DFT results

Crystal	System	Theory	Remark	Core-level Co 2p3/2 binding energy (from the Fermi level, calibrated to one measured line) [eV]
clean Co(0001)	surface Co atom (bonded to H and 9 Co, and to P of the adsorbate; 0.1 Å above the adsorbate-free surface's top heavy atom; one of 2 alike) beside reacted PH3 (split into PH2 (on Co) and H (on Co)), adsorbate coverage of 1.19 per nm²	RPBE ΔSCF on r2SCAN+rVV10 geometries	its lab check passed, but had no case like this; its calibration, in a metal, may not carry over; other products may be lower; about the mean of a spin-split line	778.26